Calculated properties

compound & space group & method & r2SCAN electronic dielectric constant \\
\hline
Sr(OH)F & Pnma & DFT-r2SCAN & 2.63 \\